Simulation summary

1. Al2GaP3 (P3m1, #156): MACE-MPA-0 (machine-learned potential) volume 20.8 Å³/atom